DFT results

crystal; case; functional; remark; result
Si-rich hydrogenated amorphous silicon nitride (a-SiN:H, 13 at.% H, Si52N56H16 supercell); reaction Si-N + HCl → Si-Cl + H-N of one molecule with one Si-N bond, one bond picked for low ETS, r = 1.78 Å, attacked Si coordination: 3 N + 1 Si, leaving N coordination: 3 Si at 103°/113° to the bond; PBE0-D3(BJ) on r2SCAN+rVV10 geometries; "barely checked against measurements; the glass is a bond-switching model; probably about 0.2 eV too low, to judge by coupled cluster on molecules; the attacked bond doesn't fully break"; "TS energy (relative to the isolated molecule and bare glass) -0.30 eV; E_act with respect to the molecule's most favorable state next to the bond 0.18 eV"
glassy La2Si2O7; reaction Si-O + NH3 → Si-NH2 + H-O of one molecule with one Si-O bond, local environment of one typical 1.61 Å bond: 4 O around the attacked Si, 1 Si and 2 La around the leaving O, whose remaining bonds make 95° and 139° with that bond; r2SCAN+rVV10; "barely checked against measurements; a learned potential made the glass; other bonds change too; probably about 0.2 eV too low, to judge by coupled cluster on molecules; the search is unsure in glasses with a metal; the attacked bond doesn't fully break"; TS energy (relative to the isolated molecule and bare glass) 2.21 eV
glassy ZnSnO3; reaction Sn-O + H2O → Sn-OH + H-O of one molecule with one Sn-O bond, one site chosen for a low-lying TS, bond length 2.15 Å, attacked Sn neighbors: 6 O, leaving O neighbors: 2 Sn + 1 Zn, angles to the bond: 102°, 103°; PBE0-D3(BJ) on r2SCAN+rVV10 geometries; "barely checked against measurements; a learned potential made the glass; other bonds change too; probably about 0.2 eV too low, to judge by coupled cluster on molecules; the search is unsure in glasses with a metal; the attacked bond doesn't fully break"; "TS energy (relative to the isolated molecule and bare glass) 0.31 eV; E_act with respect to the molecule's most favorable state next to the bond 0.77 eV"
glassy Y2Si2O7; reaction Y-O + NH3 → Y-NH2 + H-O of one molecule with one Y-O bond, attack at Y in 7-fold O coordination, breaking a typical 2.3 Å bond to O, which has 1 Si and 3 Y nearest neighbors and bond angles of 98°, 105° and 129° with that bond; rev-vdW-DF2 on r2SCAN+rVV10 geometries; "barely checked against measurements; a learned potential made the glass; other bonds change too; probably about 0.2 eV too low, to judge by coupled cluster on molecules; the search is unsure in glasses with a metal; the attacked bond doesn't fully break"; "TS energy (relative to the isolated molecule and bare glass) 2.49 eV; E_act with respect to the molecule's most favorable state next to the bond 2.46 eV"
hydrogenated amorphous silicon, with 10% H (modelled as H12Si108); reaction Si-H + HBr → Si-Br + H2 of one molecule with one Si-H bond, at one 1.5 Å bond picked for a low product, with the attacked Si bonded to 1 H and 3 Si, and the leaving H to 1 Si; r2SCAN+rVV10; "barely checked against measurements; a learned potential made the glass; some cells of the glass have a lower form; probably about 0.2 eV too low, to judge by coupled cluster on molecules"; TS energy (relative to the isolated molecule and bare glass) 0.95 eV
a-C:H with a hydrogen content of 36 at.% (simulation cell C96H54); reaction C=C + NH3 → C(NH2)-CH of one molecule with one C=C bond, at one 1.35 Å bond picked for a low transition state and for a low product, with the attacked C bonded to 1 H and 2 C, and the double bond's other C to 1 H and 2 C at angles of 118° and 126° to the bond; r2SCAN+rVV10; "barely checked against measurements; the glass is a bond-switching model; probably about 0.2 eV too low, to judge by coupled cluster on molecules"; "TS energy (relative to the isolated molecule and bare glass) 1.61 eV; E_act with respect to the molecule's most favorable state next to the bond 2.09 eV"
glassy As2Se3; reaction Se-Se + H2O → Se-OH + H-Se of one molecule with one Se-Se bond, scissile homonuclear Se–Se bond of 2.36 Å, picked for low TS energy, attacked Se bound to 1 Se and 1 As, leaving Se bound to 1 Se and 1 As at an angle of 99° to the bond; r2SCAN+rVV10; "barely checked against measurements; a learned potential made the glass; probably about 0.2 eV too low, to judge by coupled cluster on molecules; a higher saddle may lie on the way"; "TS energy (relative to the isolated molecule and bare glass) 1.20 eV; E_act with respect to the molecule's most favorable state next to the bond 1.42 eV"
glassy ZrSiO4; reaction Zr-O + NH3 → Zr-NH2 + H-O of one molecule with one Zr-O bond, one typical site: 2.24 Å bond, attacked Zr with 6 O neighbors, leaving O with 1 Si and 2 Zr neighbors, angles to the bond 106° and 129°; PBE0-D3(BJ) on r2SCAN+rVV10 geometries; "barely checked against measurements; a learned potential made the glass; other bonds change too; probably about 0.2 eV too low, to judge by coupled cluster on molecules; the search is unsure in glasses with a metal; the attacked bond doesn't fully break"; TS energy (relative to the isolated molecule and bare glass) 2.41 eV
Ge(100)-(2×1) fully covered by OH–Ge–Ge–H dimers, all oriented the same way within the row; etch step (*Ge)2(*GeH)Ge(OH) + HCl(g) → (*Ge)(*GeH)GeCl(OH) + *GeH (HCl breaking the Ge-Ge back bond), Ge with initial-state bonds to O at 1.80 Å and to Ge at 2.44, 2.45 and 2.52 Å, 2.45 Å bond cleaving, in a 1.28 nm² cell; HSE06-D3(BJ)//r2SCAN+rVV10; "r2SCAN+rVV10 missed its lab check on barriers; a higher saddle may lie on the way; a lower path may exist; the saddle covers only a later part of the step"; TS energy relative to isolated reactants 1.60 eV
glassy GeS2; reaction Ge-S + H2S → Ge-SH + H-S of one molecule with one Ge-S bond, at a typical Ge–S–Ge linkage of 82°, breaking bond 2.26 Å, target Ge bonded to 4 S, leaving S to 2 Ge; PBE0-D3(BJ) on r2SCAN+rVV10 geometries; "barely checked against measurements; a learned potential made the glass; probably about 0.2 eV too low, to judge by coupled cluster on molecules"; "TS energy (relative to the isolated molecule and bare glass) 1.14 eV; E_act with respect to the molecule's most favorable state next to the bond 0.48 eV"
bare Co(0001); reaction WCl5 → WCl4* + Cl* (dissociative adsorption), 0.84 nm² cell; r2SCAN+rVV10; this method missed its lab check on barriers; ETS relative to separated reactants -4.03 eV
clean In-adatom InN(0001)-(2×2) surface; "reaction C3H8(g) → CH(CH3)2* + H* (dissociative adsorption; CH(CH3)2 goes to the In adatom and H to the In rest atom) at an adatom and the nearest rest atom (bare In and bare In), A = 1.30 nm² per surface cell"; RPBE//r2SCAN+rVV10; "r2SCAN+rVV10 missed its lab check on barriers; its electronic state is in doubt; the path was followed in a higher electronic state"; ETS relative to separated reactants 2.03 eV
glassy GeO2; reaction Ge-O + HCl → Ge-Cl + H-O of one molecule with one Ge-O bond, minimum over the sampled bonds of this type; rev-vdW-DF2 on r2SCAN+rVV10 geometries; "barely checked against measurements; a learned potential made the glass; probably about 0.2 eV too low, to judge by coupled cluster on molecules; a higher saddle may lie on the way"; TS energy (relative to the isolated molecule and bare glass) 0.00 eV
BPSG (Si28B6P4O75 model, Si:B:P = 14:3:2); reaction B-O + CH3OH → B-OCH3 + H-O of one molecule with one B-O bond, at a representative 1.36 Å B–O bond, attacked B coordinated by 3 O, leaving O by 1 B and 1 Si, B–O–Si angle 124°; r2SCAN on r2SCAN+rVV10 geometries; "barely checked against measurements; the glass is a bond-switching model; probably about 0.2 eV too low, to judge by coupled cluster on molecules"; "TS energy (relative to the isolated molecule and bare glass) 1.64 eV; E_act with respect to the molecule's most favorable state next to the bond 1.96 eV"
non-crystalline SiOₓ of composition x = 1.5 (Si44O66 cell); reaction Si-O + H2 → Si-H + H-O of one molecule with one Si-O bond, for a single 1.66 Å bond selected for its low transition-state energy, attacked Si coordinated by 3 O and 1 Si, leaving O by 2 Si, Si–O–Si angle 121°; r2SCAN on r2SCAN+rVV10 geometries; "barely checked against measurements; the glass is a bond-switching model; probably about 0.2 eV too low, to judge by coupled cluster on molecules"; "TS energy (relative to the isolated molecule and bare glass) 2.07 eV; E_act with respect to the molecule's most favorable state next to the bond 2.05 eV"
glassy GeSe2; reaction Ge-Se + HF → Ge-F + H-Se of one molecule with one Ge-Se bond, at one Ge–Se–Ge linkage of 79°, 2.4 Å breaking bond selected for a low-energy final state, target Ge bonded to 4 Se, leaving Se to 2 Ge; PBE0-D3(BJ) on r2SCAN+rVV10 geometries; "barely checked against measurements; a learned potential made the glass; probably about 0.2 eV too low, to judge by coupled cluster on molecules; the highest of 2 saddles"; "TS energy (relative to the isolated molecule and bare glass) 1.04 eV; E_act with respect to the molecule's most favorable state next to the bond 1.35 eV"